DFT results

| crystal | symmetry | method | E_f [eV atom⁻¹] |
|---|---|---|---|
| rhombohedral Ru2PtNiAl4 | R-3m | revTPSS | -0.78 |